With r2SCAN+SOC, we obtain for the (100) surface of WPtAu in P4/nmm (4.2 Å film) a work function of 4.85 eV.

Calculations on a sheet of Zr2SeTe3 in P-3m1 (2 layers) with r2SCAN+D3(BJ) yield a work function of 5.06 eV.

With DFT (PBEsol), we obtain for the orthorhombic niobium tungsten titanium oxide Nb$_2$WTiO$_8$ (010) surface in Cmmm (d$_{slab}$ = 3.4 Å) a work function of 5.42 eV.

Calculations on the orthorhombic Pt-Ag compound PtAg (010) surface in Pmmn (d$_{slab}$ = 7.1 Å) with DFT (LDA) yield a work function of 5.52 eV.

With hybrid DFT (HSE06), we obtain for the tetragonal magnesium tantalum nitride MgTaN$_2$ (101) surface in I4$_1$/amd (d$_{slab}$ = 11.5 Å) a work function of 2.82 eV.

Calculations on the tetragonal calcium copper phosphide CaCu$_2$P$_2$ (100) surface in P4/nmm (d$_{slab}$ = 4.0 Å) with BEEF-vdW yield a work function of 4.25 eV.

Calculations on the trigonal La-Pd-Al compound La$_2$Pd$_6$Al (10-10) surface in P-3m1 (d$_{slab}$ = 19.8 Å) with DFT (r2SCAN) yield a work function of 3.24 eV.

With hybrid DFT (HSE06), we obtain for the (110) surface of TiPd3Zn2 in P4/mmm (8.1 Å film) a work function of 4.16 eV.

Calculations on the (11-20) surface of Ag3Al in P-6m2 (4.3 Å film) with AM05 yield a work function of 4.18 eV.

Calculations on the tetragonal Zr-Ag compound ZrAg$_4$ (110) surface in I4/m (d$_{slab}$ = 9.2 Å) with hybrid DFT (HSE06) yield a work function of 4.35 eV.

With DFT (PBEsol), we obtain for the monoclinic Hf$_6$C$_3$N$_2$O (100) surface in C2/m (d$_{slab}$ = 6.8 Å) a work function of 2.68 eV.

Calculations on the tetragonal Ca-La compound Ca$_3$La$_4$ (101) surface in I4/mmm (d$_{slab}$ = 7.4 Å) with DFT (PBEsol) yield a work function of 2.90 eV.